transition-state theory on r2SCAN+rVV10 (no better than guessing on published processes) gives the initial uptake of bis(cyclopentadienyl)cobalt after the inhibitor bis(dimethylamino)dimethylsilane (100 Pa; a full layer wherever it stays) on bare Cu(111) versus methylated amorphous SiO2 (SiOCH model) with 2.8 Si-CH3 per nm² and 1.4 OH per nm² (partial pressure of the precursor: 10 Pa) (remark: this method missed its lab check on sticking probabilities; first steps on ideal surfaces, not a film's selectivity; one patch of a glass that a learned potential made; the slab may have a lower form; this approach missed its lab check on selectivity; uptake on Cu(111) may be too high; uptake on SiOCH is rough) a log10 of the Cu(111)/SiOCH uptake rate ratio at 150 °C of 15.5, a log10 of the Cu(111)/SiOCH uptake rate ratio at 250 °C of 12.3 and a log10 of the Cu(111)/SiOCH uptake rate ratio at 350 °C of 10.1.